Calculated properties

HSE06 on r²SCAN geometries gives heavily tellurium-doped 3C-SiC (F-43m, doping concentration 3.0×10²¹ cm⁻³, 6.25% C-site substitution) (periodic dopants in charge state q = 0, undoped lattice parameters from r2SCAN, w/o SOC) (remark: this method missed its lab check) a calculated electron-induced band gap change in the pristine host (jellium model, equal carrier density) of -0.203 eV, an electron optical effective mass (undoped host, same electron concentration, jellium background) of 0.434 m0 and an unscreened plasma frequency of the undoped host with the same number of electrons in a jellium background of 4.38 eV.